1. low-cristobalite SiO₂ (101) facet terminated by single silanols at 4.9/nm², Sb atom (in C4H10O2Sb; bonded to 2 O, and to O of the surface) of the adsorbed product of the step O-H* + Sb(OEt)3 → O-Sb(OEt)2* + EtOH, at a coverage of 0.61/nm²: PBEsol ΔSCF on r2SCAN+rVV10 geometries (remark: not checked against measurements; the product may have lower forms; less sure, as electrons probably drifted into a level that the hole pulls down) core-level Sb 3d5/2 binding-energy shift (relative to Sb bonded to 3 O in gaseous Sb(OEt)3) 0.21 eV